DFT results

Compound, Case, Functional, Remark, Bond-averaged Cl-Ti ICOHP for added Cl atoms with Ti coordination number 1 [eV], Average Cl–Ti ICOBI of added Cl atoms coordinated to 1 Ti
"Cl-substituted anatase TiO2(001), with 3.1 O/nm² of the initially bare surface replaced by 2 Cl per O", cell area 1.28 nm², r2SCAN+rVV10, "a rebuilt layer, which a real surface needn't reach; from a provisional projection; the starting surface has a lower form", -4.58, 0.95